{"formula": "near-interface Ga vacancy, SiO₂ on (1-100) GaN", "case": "distance from interface 2 into GaN = 1.5 Å, 4 bonds to N", "xc": "HISS", "remark": "one site in one model; not converged with the cell's size; the same calculation in HSE06 missed its lab check", "-2/-3 CTL relative to the GaN VBM [eV]": 3.19}
{"formula": "near-interface V_N, Si₃N₄ on the polar faces of GaN", "case": "GaN(000-1)/a-Si₃N₄, N face, interface 2, 2.2 Å into a-Si₃N₄, site coordinated by 3 Si", "xc": "HISS", "remark": "one site in one model; one charge is only metastable; the glass itself may hold the carrier; the same calculation in HSE06 missed its lab check", "0/-1 CTL relative to the GaN VBM [eV]": 4.48}
{"formula": "an O vacancy with added H near the interface of Al2O3 on GaN(0001)", "case": "2.7 Å into the amorphous Al2O3 from interface 1, the Ga face, (0001), of GaN against Al2O3", "xc": "HISS", "remark": "one site in one model; a metastable level in HSE06; includes a wider rearrangement of the stack; the same calculation in HSE06 missed its lab check", "0/-1 CTL relative to the GaN VBM [eV]": 3.11}